At the MACE-MPA-0 (machine-learned potential) level, MoCo (P4/mmm) shows a volume of 13.0 Å³ per atom.
At the r2SCAN+rVV10 level, AlGaNAs (Pmc21, #26) (remark: doubtful: it includes the strain energy of another functional's geometry) shows a formation energy of -0.62 eV per atom.
At the RPA@r2SCAN level, HfZrCO (R3m, #160) (remark: doubtful: it includes the strain energy of another functional's geometry) shows a formation energy of -1.87 eV per atom.
At the LDA level, BaPt2As (I-42d, #122) shows a volume of 26.5 Å³ per atom.